Calculated properties

## LiSr2AgO4 (P4/mmm), neutral Sr vacancy, 32-atom cell, from the pure elements
PBEsol results
formation energy: 8.43 eV

## NaCuClI (P3m1), neutral Cu vacancy, 36-atom cell, from the pure elements
N12 results
remark: doubtful: it includes the strain energy of another functional's geometry
formation energy: 0.00 eV

## orthorhombic As1 In5 P1 Sb3 (Imm2), neutral antimony-site vacancy (site 1 of 3), 30-atom host supercell, chemical potentials taken from the elemental phases
PET-MAD-S 1.6 (machine-learned potential) results
formation energy: 2.29 eV

## tetragonal Fr1 Rb3 Te2 (P-4m2), neutral rubidium-site vacancy (site 1 of 3), 24-atom host supercell, chemical potentials taken from the elemental phases
PBEsol results
formation energy: 2.42 eV

## La8GeTe4S3 (R-3m), neutral La vacancy (next to 1 Ge, 2 S and 3 Te), 32-atom cell, from the pure elements
r2SCAN results
formation energy: 2.86 eV

## trigonal Al8 Hf1 Sc3 (P3m1), neutral carbon at an interstitial site, 36-atom host supercell, chemical potentials taken from the elemental phases
HSE06 results
remark: doubtful: it includes the strain energy of another functional's geometry
formation energy: 1.56 eV

## cubic In1 Mg1 Ni1 Rh1 (F-43m), neutral hydrogen at an interstitial site, 32-atom host supercell, chemical potentials taken from the elemental phases
PBEsol results
formation energy: 0.15 eV

## monoclinic As2 In6 P3 Sb1 (Pm), neutral arsenic self-interstitial, 24-atom host supercell, chemical potentials taken from the elemental phases
SevenNet-0 (machine-learned potential) results
formation energy: 1.51 eV

## orthorhombic Fe1 La2 Ru1 Si4 (Amm2), neutral ruthenium-site vacancy, 32-atom host supercell, chemical potentials taken from the elemental phases
HSE06 results
remark: doubtful: it includes the strain energy of another functional's geometry
formation energy: 2.58 eV

## Ga6PAs4Sb (Cm), neutral As vacancy (site 4 of 4), 36-atom cell, from the pure elements
HSE06 results
remark: doubtful: it includes the strain energy of another functional's geometry
formation energy: 3.36 eV

## tetragonal Mn3 Nb1 Ti2 (P4/mmm), neutral niobium-site vacancy, 24-atom host supercell, chemical potentials taken from the elemental phases
r2SCAN results
remark: doubtful
formation energy: 2.99 eV

## monoclinic Al1 Cs1 Te3 (P2₁/c), neutral tellurium self-interstitial, 40-atom host supercell, chemical potentials taken from the elemental phases
PBEsol results
formation energy: 0.49 eV

## La2Ti2O7 (C2/m), neutral O vacancy (site 1 of 3), 33-atom cell, from the pure elements
HSE06 results
formation energy: 6.01 eV

## hexagonal Au1 C1 Mn2 (P6₃/mmc), neutral carbon-site vacancy, 32-atom host supercell, chemical potentials taken from the elemental phases
r2SCAN results
formation energy: 0.73 eV

## tetragonal B2 Ba1 Co2 (I4/mmm), neutral boron-site vacancy, 25-atom host supercell, chemical potentials taken from the elemental phases
HSE06 results
remark: doubtful: it includes the strain energy of another functional's geometry
formation energy: 2.81 eV

## tetragonal Hg1 K2 Se4 Sn1 (I-42m), neutral potassium-site vacancy, 32-atom host supercell, chemical potentials taken from the elemental phases
PBEsol results
formation energy: 3.09 eV

## tetragonal Ga4 N3 P1 (I-42m), neutral phosphorus-site vacancy, 32-atom host supercell, chemical potentials taken from the elemental phases
SCAN results
remark: doubtful: it includes the strain energy of another functional's geometry
formation energy: 3.05 eV

## monoclinic Al1 Cs1 F4 H4 O2 (C2/c), neutral fluorine-site vacancy (site 1 of 2), 24-atom host supercell, chemical potentials taken from the elemental phases
r2SCAN+D3(BJ)-ATM results
remark: doubtful: a label or description may not fit the structure that was computed
formation energy: 6.86 eV

## tetragonal Ga1 Mg3 Pd12 (P4/mmm), neutral nitrogen at an interstitial site, 32-atom host supercell, chemical potentials taken from the elemental phases
r2SCAN+rVV10 results
formation energy: 1.16 eV

## monoclinic Al2 Ga4 P3 Sb3 (Pm), neutral antimony-site vacancy (next to 1 Al and 3 Ga), 24-atom host supercell, chemical potentials taken from the elemental phases
SCAN+rVV10 results
remark: doubtful: it includes the strain energy of another functional's geometry
formation energy: 2.79 eV

## Ti2VSi6 (C222), neutral V-on-Si antisite (next to 5 Si, 2 Ti and 3 V), 36-atom cell, from the pure elements
HSE06 results
remark: doubtful: it includes the strain energy of another functional's geometry
formation energy: 1.34 eV

## cubic Ag4 Pd1 Sr1 (F-43m), neutral silver-site vacancy, 24-atom host supercell, chemical potentials taken from the elemental phases
PET-OMAD-S (machine-learned potential) results
formation energy: 0.74 eV

## tetragonal Au4 Ge3 Mg1 Sr2 (P-4m2), neutral oxygen at an interstitial site, 30-atom host supercell, chemical potentials taken from the elemental phases
MACE-MPA-0 (machine-learned potential) results
formation energy: -2.74 eV

## monoclinic Mg2 Pb3 S4 Se1 (C2/m), neutral magnesium-site vacancy, 30-atom host supercell, chemical potentials taken from the elemental phases
MACE-MPA-0+D3(BJ) (machine-learned potential) results
formation energy: 3.66 eV